## monoclinic hafnium oxide (P2_1/c, no. 14), Cu_{Hf}, net magnetization 2 μB (q = +1), 1 μB (q = 0)
DD-r²SCAN + one-dimensional multiphonon theory with HSE06 coupling results
remark: the same atoms are lower as another defect; the spin is unsure; the host also self-traps holes; from an extrapolated curve; near or past the s-wave limit, so it only shows fast capture; such values missed their lab check badly, and real capture can be far faster
direct non-radiative multiphonon capture cross-section for holes at 300 K, defect initially in charge state 0: 3e-14 cm²

## 3C-silicon carbide (F-43m, no. 216), Ni_{Si}, net magnetization 0 μB (q = +2), 1 μB (q = +1)
r²SCAN + one-dimensional multiphonon theory with HSE06 coupling results
remark: such values missed their lab check badly, and real capture can be far faster
direct non-radiative multiphonon capture cross-section for holes at 300 K, defect initially in charge state +1: 3.7e-18 cm²

## beta-silicon nitride (P6_3/m, no. 176), H_{i}–B_{Si} pair, total magnetic moment 1 μB for q = -1 and 0 μB for q = -2, metastable configuration at q = -2
HISS + one-dimensional multiphonon theory with HSE06 coupling results
remark: one charge is never the lowest (negative U); it has rearranged away from the named sites; the pair isn't bound at some charges; one vibration describes it poorly; depends on where the coupling is taken; such values missed their lab check badly, and real capture can be far faster
σn (direct multiphonon, 300 K, q = -1): 3.4e-21 cm²

## wurtzite gallium nitride, Vac_{N}–Sn_{Ga} pair, net magnetization 1 μB (q = +1), 0 μB (q = 0)
HSE06 + one-dimensional multiphonon theory results
remark: such values missed their lab check badly, and real capture can be far faster
σn (direct multiphonon, 300 K, q = +1): 3e-14 cm²
σn (direct multiphonon, 150 K, q = +1): 7.3e-14 cm²
σn (direct multiphonon, 450 K, q = +1): 1.7e-14 cm²
Cn (300 K, direct multiphonon capture, defect charge q = +1 before capture): 7.8e-07 cm³/s
activation energy of the electron capture cross-section near 300 K, charge state +1: -0.04 eV